crystal; symmetry; method; result
SrLaTcN₄; P2₁/m, #11; r2SCAN meta-GGA; "electrons per atom (filled shells, La 5d) 1.4; band centre from the valence band top (filled shells, La 5d) -2.16 eV; electrons per atom (filled shells, La 4f) 0.2; band centre from the valence band top (filled shells, La 4f) -1.09 eV; electrons per atom (filled shells, Tc 4d) 4.5; band centre from the valence band top (filled shells, Tc 4d) -3.99 eV"
Rb₃Sr₂RuO₆; C2/m, #12; r2SCAN meta-GGA; magnetic moment 0.00 μB/atom
Sr₂NI; R-3m, #166; r2SCAN+rVV10; distance to the next valence band 0.00 eV
CmBS₃; Pna2₁, #33; r2SCAN meta-GGA; "mean Bader basin volume (Cm) 19.1 Å³; mean Bader basin volume (B) 4.0 Å³; mean Bader basin volume (S) 25.6 Å³"